Simulation summary

With r2SCAN+rVV10, we obtain for Tl$_2$SnSb$_2$Se$_6$ (No. 147) a computed band gap of 0.75 eV.